DFT (r2SCAN) predicts that an O atom (bonded to 2 In and 1 Zn; 3.71 Å from the defect) at interstitial H (charge -1; as a hydroxyl; nearest metals Ga at 2.3 Å, In at 2.6 Å, Zn at 3.0 Å, Ga at 3.1 Å and In at 3.1 Å) in low-density amorphous InGaZnO4 (4.75 g/cm³) (remark: such values missed their lab check; a learned potential made the glass; metals trap two of the electrons, and in HSE06 such forms are almost never as stable as charge +1; the sign means little, as η is near 1) has a NQCC C_Q for ¹⁷O of -5.49 MHz and a η (EFG) of 0.94.